Hf4N (space group Pm-3m, #221), -2.25% uniaxial strain along [001] by SCAN+rVV10 -> density of electronic states g(E) within roughly 0.2 eV on either side of the Fermi level 0.820 states/eV per atom, energy difference ΔE with respect to the unstrained lattice 5.239 meV atom⁻¹, uniaxial tensile stress (negative in compression) -4.726 GPa
AlB2-type YSi2 by SCAN+rVV10 -> density of electronic states g(E) within roughly 0.2 eV on either side of the Fermi level 0.550 states/eV per atom, mean magnitude of the group velocity on the Fermi surface 7.393 10⁵ m/s